Simulation summary

r2SCAN+rVV10 predicts that one NO molecule in a-As<sub>2</sub>Se<sub>3</sub> (transition-state structure in one cell's limiting constriction, whose centre lies 2.6 Å from the nearest atom of the undistorted network, shortest contact 2.49 Å from guest N to host As) (remark: a learned potential made the glass; the search can miss sites where the gas takes an electron or reacts; the gas only turns or shifts at the saddle; the barrier is only a lower bound for its path) has a harmonic wavenumber of the guest with the glass held still (highest mode) of 1730 cm-1, a harmonic wavenumber of the guest with the glass held still (2nd highest mode) of 330 cm-1, a harmonic wavenumber of the guest with the glass held still (3rd highest mode) of 200 cm-1, a harmonic wavenumber of the guest with the glass held still (4th highest mode) of 160 cm-1 and a harmonic wavenumber of the guest with the glass held still (5th highest mode) of 150 cm-1.
HSE06 ΔSCF on r2SCAN geometries predicts that Sc on Mg's site next to a vacancy of O in MgO (space group Fm-3m) (charge +1, atom: Mg with 5 O at 2.06 to 2.14 Å, 2.1 Å from the defect) (remark: such values missed their lab check, which had only other elements; the frozen core may make Mg's shifts 10 to 20% too large) has a core-level Mg 2p binding-energy shift (relative to the perfect crystal) of 0.07 eV.
PBEsol on HSE06 geometries gives Be on C's site next to Ge on C's site in C (space group Fd-3m) (charge -1, spin 1/2, about C3v symmetry, nucleus: C with 3 C at 1.51 to 1.53 Å and 1 Be at 1.61 Å, 2.52 Å from the atom with the most spin, mean of 3 alike) an isotropic ¹³C hyperfine coupling a of 14.3 MHz, an axial ¹³C hyperfine coupling b (A∥ = a + 2b) of 7.94 MHz and a net spin on the atom (in its Voronoi cell) of 0.066 electrons.
HSE06 gives Fe on Dy's site in Dy2O3 (space group Ia-3) (on the 8a site with 6 O neighbours at a mean 2.28 Å) (remark: less sure for a partly filled d or f shell; a charge may not be stable; the carriers may be the host's own; the host's gap may be too narrow; this method missed its lab check) a transition level above valence band (+3/+2) of 0.05 eV and a transition level below conduction band (+3/+2) of 5.41 eV.
RPBE//rev-vdW-DF2 gives the reaction SiH3CH3* → CH3* + SiH3* on Si-terminated tetragonal WSi2(112) precovered with 18.5 W per nm² (1.24 nm² cell) (remark: an adsorbed state may be short-lived; the layer is metastable; only an estimate, as no saddle converged; further bonds break past the saddle) a reverse activation barrier from the separately adsorbed products of 0.87 eV.
B3LYP-D4/C-PCM gives the second intermediate in the aqueous cleavage of the Si-N bond of Si(NHSiH3)(NH2)2-NH2 (a cluster model of silicon nitride) by OH⁻ with N(CH3)4⁺ (3 further explicit waters, etchant at 1 mol/L, its parts already together, associative path; at this point: adduct) a Si-N distance (bond to the leaving group) of 1.768 Å, a Si-O distance (new bond) of 1.762 Å and an angle between the new bond and the bond to the leaving group of 94 degrees.
optB86b-vdW on r2SCAN geometries predicts that a Zn substitutional on Si (ZnSi) in ruthenium monosilicide (space group Pm-3m) (chemical potentials bounded by the elemental phases or spontaneous vacancy formation, competing compounds not considered) (remark: not checked against measurements; may not be converged with the cell's size) has a solution energy (Ru-rich, Zn from bulk Zn) of -0.36 eV and a solution energy (Si-rich, Zn from bulk Zn) of 0.24 eV.
RPBE//rev-vdW-DF2 gives the reaction NH* + O* → OH* + N* on Si/Ti-terminated C54-TiSi2(131) (axes a < b < c) an activation barrier from the separately adsorbed reactants of 1.95 eV.
PBE0-D3(BJ)/SMD//B3LYP-D4 gives the aqueous cleavage of the W-O bond of WO2(OH)-OWO2OH (a cluster model of WO3) by NH3 (3 further explicit waters, etchant at 1 mol/L, a path on which the metal first binds the new group) (remark: this method missed its lab check; the change with temperature is unreliable; the metal has fewer neighbors than in many solids, so may react far more easily than its film; the metal may hold too few waters; ωB97M-V's barriers on metals are below measured ones; forms with a further bridge, which can be much lower, were left out) a log10 of the Eyring rate per bond in s⁻¹ (80 °C, 1 mol/L of etchant) of 3.3.
HSE06 predicts that La on Hf's site next to interstitial Cu in monoclinic HfO2 (space group P21/c) (charge +1, spin 1/2, about C1 symmetry) has a net spin on all the Cu atoms of 0.63 electrons, a net spin on all the Hf atoms of -0.01 electrons, a net spin on all the La atoms of 0.00 electrons and a net spin on all the O atoms of 0.38 electrons.
RPBE//r2SCAN+rVV10 predicts that the reaction O(surface) + F2(g) → 2 F(surface) + 1/2 O2(g) on rearranged form of fluorinated α-Al2O3(1-102), with terminal F and bridging F, after replacing 0.8 O per nm² by 2 F each (1.22 nm² slab cell) (remark: not checked against measurements; a rebuilt layer, which a real surface needn't reach) has a mean reaction energy (from zero up to this coverage) of -3.70 eV.
rev-vdW-DF2 predicts that the band of the C-H stretch of CH2 bonded to C and N (the 3rd highest in wavenumber of 4 such; one mode per cell) at the reacting site after the step Si-H* + Hf(NEt2)4 → Si-Hf(NEt2)3* + HNEt2 on Si(100)-(2×1), with one H on each dimer atom (1.2 nm² cell) (remark: the product may have lower forms) has a mean length of the stretching bonds of 1.119 Å.
harmonic transition-state theory on rev-vdW-DF2 gives the reaction NH2* → NH* + H* on Sc/Si-terminated ScSi(010) (axes c < a < b) (remark: this method missed its lab check on barriers) a log10 of the forward rate constant in s⁻¹ (200 °C) of -5.3, a log10 of the forward rate constant in s⁻¹ (300 °C) of -2.0, a log10 of the forward rate constant in s⁻¹ (400 °C) of 0.3 and a log10 of the backward rate constant in s⁻¹ (300 °C, per site at unit coverages) of 1.8.
r2SCAN+rVV10 predicts that a 6-atom Zn cluster on bare TaC(100) (lowest flat-lying form) has a shortest Zn-Zn distance within the cluster of 2.60 Å, a shortest distance to a surface C atom of 2.16 Å, a net Bader charge on the cluster of 0.42 e, a net Hirshfeld spin moment on the cluster of 0.0 μB and an adhesion energy against the free cluster frozen in this shape (positive if bound) of 7.25 eV.
r2SCAN+rVV10 predicts that a neutral B atom on Al's site in AlN(0001)-(2×2):H with N adatoms (in-plane supercell area 1.00 nm²) (remark: includes a rearrangement of the surface; the dopant has lost some of that site's bonds) has a mean length of the B atom's bonds to the host (in the top atomic layer (a site that bears an adatom)) of 1.83 Å and a mean length of the B atom's bonds to the host (in the third atomic layer) of 1.54 Å.
r2SCAN+rVV10 predicts that a surface N atom (bonded to 3 Si, and to Al of the adsorbate; 0.1 Å below the adsorbate-free surface's top heavy atom) beside reacted AlMe3 (split into CH3Al (on N) and 2 × CH3 (on Si)) on β-Si<sub>3</sub>N<sub>4</sub> (10-10) surface without adsorbates (at a coverage of 0.76/nm²) (remark: other products may be lower) has a shortest bond length N-Si of 1.79 Å, a longest bond length N-Si of 1.80 Å and a bond length N-Al (to the adsorbate) of 2.20 Å.